First-principles data

Within PBEsol, TaC (Cmcm) (fixed TaB cell) is found to have a D(E) averaged from about 0.2 eV below to about 0.2 eV above EF of 0.498 states/eV per atom and a mean Fermi velocity ⟨vF⟩ of 6.363 10⁵ m/s.

SiO₂ (Cc) (biaxially strained by +1.5% in the (001) plane, cell otherwise fixed) was studied in r2SCAN, where its energy relative to the unstrained structure equals 1.034 meV per atom and its mean in-plane stress (negative in compression) equals 1.169 GPa.

Experiment gives Kr (solid, Fm-3m) a band gap of 11.7 eV (20 K, optical absorption). Within r2SCAN+D3(BJ), Kr (P6₃/mmc) is found to have a theoretical min. direct gap of 8.045 eV.

Ag₄TeSeS₆ (P1) was studied in PET-OMat-S (machine-learned potential), where its formation energy per atom equals -0.01 eV atom⁻¹.

Within SCAN+rVV10, Co2Cu7 (P-31m) (remark: doubtful: it includes the strain energy of another functional's geometry) is found to have a formation energy per atom of 0.08 eV atom⁻¹.

Within PBEsol+DMFT, Mn₂Ir₂Co₂GaSi (P-4m2) (under biaxial strain of +0.75% in the (001) plane) is found to have a highest long-lived on-site d-electron moment in the paramagnetic (PM) phase of 3.604 μ_B and a maximum equal-time d-shell moment of 3.757 μ_B.

Within MS2, Nb₂ReSe₄Te₂ (P3m1) is found to have a D(E) averaged from about 0.2 eV below to about 0.2 eV above EF of 0.866 states/eV per atom.

Within r2SCAN, IrAuS4 (P2/m) (+0.75% biaxial strain in the (001) plane) (remark: doubtful) is found to have an effective mass of electrons of 0.48 mₑ.

Within PBEsol+D3(BJ), Ca₂MgAg₄In₃ (P-4m2) is found to have a D(E) averaged from about 0.2 eV below to about 0.2 eV above EF of 0.539 states/eV per atom.

Within evGW0@PBEsol, RuO4 (C2/c) (+2% biaxial strain in the (001) plane) is found to have a theoretical min. direct gap of 5.382 eV.

Within r2SCAN, BaSrScFeO₆ (F-43m) (fixed BaSrLaFeO₆ cell) is found to have a largest single-site spin moment (m_max) of 2.732 μ_B.

Within PBEsol, Cu₃AsTe₄ (I-42m) (fixed Cu₃SbTe₄ cell) is found to have a D(E) averaged from about 0.2 eV below to about 0.2 eV above EF of 0.433 states/eV per atom.

Cu₂CdGeSe₄ (P1) was studied in B3PW91 (remark: doubtful: it includes the strain energy of another functional's geometry), where its configurational energy (I-42m ordering taken as zero) equals 16.98 meV per atom.

TiPdGe (P-62m) (uniaxially strained by +2% along [1-100], zero transverse strain) was studied in PBEsol, where its D(E) averaged from about 0.2 eV below to about 0.2 eV above EF equals 0.523 states/eV per atom, its energy relative to the unstrained structure equals 4.650 meV per atom and its uniaxial stress (tension positive) equals 4.794 GPa.

Within HSE06+D3, C₅H₅FBrN (P2₁/m) (remark: doubtful) is found to have a hole eff. mass (directional harmonic avg.) of 2.584 mₑ.

Within PET-OMat-S (machine-learned potential), Ni₆CuAgIn₄ (I4/mmm) is found to have a formation energy per atom of -0.01 eV atom⁻¹.

Within PBEsol, HfTi₃Bi₂P₂ (P3m1) is found to have a single-crystal elastic constant C33 of 182.1 GPa, a single-crystal elastic constant C44 of 106.1 GPa, a Poisson's ratio νH in the Hill approximation of 0.258, a polycrystalline longitudinal elastic wave velocity vl of 4.822 km s⁻¹, a transverse acoustic velocity vT in polycrystalline form of 2.756 km s⁻¹ and a θD from the mean sound velocity of 342.3 K.

RuAl₂ (I4/mmm) (+1% [110] uniaxial strain) was studied in r2SCAN, where its optical reflectance for 589 nm light equals 42.67 %, its 589 nm refractive index equals 4.576, its k (589 nm) equals 0.915, its 193 nm refractive index equals 2.311 and its k (193 nm) equals 2.510.

Within r2SCAN+D3(BJ), C₁₀H₁₀Br₄N₂Pt (C2/m) (shear strain of +1.5% between the [001] and [010] directions) (remark: doubtful) is found to have a hole eff. mass (directional harmonic avg.) of 3.158 mₑ.

Within SCAN0, Li₂SrAsP (I4mm) is found to have a theoretical band-gap energy of 1.32 eV.

Ti₂RhAl₅ (C2/m) was studied in HSE06, where its θD from the mean sound velocity equals 510.8 K.

Within PBEsol, NaSnBi (P6₃mc) (fixed NaSnSb cell) is found to have a D(E) averaged from about 0.2 eV below to about 0.2 eV above EF of 0.125 states/eV per atom.

Rb2TeBr2Cl2I2 (C2/m) (-4.5% uniaxial strain along [010]) was studied in PET-OMAD-S+D3(BJ) (machine-learned potential), where its V/N equals 32.7 Å^3/atom.

Within HSE06, Ta₃AgAu₂Zn₆ (Cmmm) is found to have a V/N of 16.0 Å^3/atom.

Within TM, WCo₂Cu (I4/mmm) is found to have a formation energy per atom of 0.07 eV atom⁻¹.

Rh₆Zn₃Al₂Ga (Cmmm) was studied in r2SCAN, where its formation energy per atom equals -0.80 eV atom⁻¹.

Within HSE06, BeZnSi₂P₄ (Aem2) is found to have a theoretical band-gap energy of 0.67 eV.

Na₂PtS₂ (Immm) (-0.8% [010] uniaxial strain) was studied in r2SCAN (remark: doubtful), where its effective mass of electrons equals 0.42 mₑ.

Within PBEsol, BaLi2HfSe4 (I-42m) (remark: without LO-TO splitting) is found to have a highest-frequency Γ mode without LO–TO splitting of 306 1/cm.

BaLi₂Ga (R-3m) was studied in r2SCAN+D3(BJ), where its theoretical band-gap energy equals 0.00 eV.

Li₂NiO₂ (P-3m1) (uud spin arrangement) was studied in PBEsol+SOC, where its largest single-site spin moment (m_max) equals 1.502 μ_B, its maximum absolute m_orb over all atomic sites equals 0.137 μ_B and its magnetic energy difference E − E(FM start) equals 30.95 meV per Ni atom.

Within QSGW, AsOF (P2₁) is found to have a theoretical min. direct gap of 7.571 eV.